First-principles data

A sheet of SnSSe (space group Pm) (2 layers) was studied in r2SCAN+D3(BJ), where its energy of cleavage equals 0.30 J m⁻².
The (100) surface of W3Ge2Si4 (space group #12) (12.0 Å film) was studied in DFT (PBE), where its vacuum work function equals 4.49 eV.
Within RPBE, a neutral germanium monovacancy (V_Ge) in Ge3N4 (space group #220) (28-atom cell, N-rich) (remark: doubtful: it includes the strain energy of another functional's geometry) is found to have an energy of formation of 6.83 eV.
Within DFT (PBEsol), chlorine incorporated on the selenium sublattice (Cl_Se) (site 1 of 3) in Mg6S2Se3Te (space group #156) (1 in 12) (remark: doubtful: the moment doesn't fit the electron count, so bands are partly filled on this k-mesh) is found to have a total spin moment m_s of the cell of 0.556 Bohr magnetons and a highest spin moment of any atom of 0.014 Bohr magnetons.